Computed values

formula, symmetry, functional, result
Hf2 La2 O5 Se2, I4/mmm, DFT (PBEsol), static dielectric constant κ 16
Ge2 Ni6 Si1, P6̄, r2SCAN meta-GGA, N(E) within ~0.2 eV of EF 0.340 states/eV per atom